Simulation summary

| Formula | Case | Theory | Remark | Log10 of the reaction probability per collision from the gas (300 °C, if the layer doesn't block it) |
|---|---|---|---|---|
| Si2H6* → 2 SiH3* on Cl-precovered Mo(110) (8.9 Cl/nm²) | surface cell area 1.12 nm² | harmonic transition-state theory on rev-vdW-DF2 | this method missed its lab check on clean surfaces' barriers; the layer rearranges into a higher form than its reference, and a lower one may exist; any barrier to entering the layer is left out; only an estimate, as no saddle converged | -13.9 |
| reaction N2H4* → 2 NH2* on Ru(10-15) precovered with 2.4 Me-amd per nm² | 1.69 nm² cell, Me-amd: N,N'-dimethylacetamidinate | harmonic transition-state theory on rev-vdW-DF2 | this method missed its lab check on clean surfaces' barriers; any barrier to entering the layer is left out | 0.0 |
| the reaction Ir(MeCp)(cod)* → Ir(cyclo[CCH2CH2CHCHCH2CH2CH])(MeCp)* + H* on Ir(211) precovered with 1.1 (MeCp) per nm² | 1.82 nm² cell, cod: 1,5-cyclooctadiene | harmonic transition-state theory on rev-vdW-DF2 | this method missed its lab check on clean surfaces' barriers; may be too fast, as any rise to the separated fragments isn't counted | 0.0 |
| RhCl(CO)2* → Rh(CO)2* + Cl* on Rh(111) precovered with 5.0 C2H5/nm² | surface cell area 1.01 nm² | harmonic transition-state theory on r2SCAN+rVV10//rev-vdW-DF2 | the same calculation in rev-vdW-DF2 missed its lab check on clean surfaces' barriers; the slab's lower magnetic state isn't used; may be too fast, as any rise to the separated fragments isn't counted | 0.0 |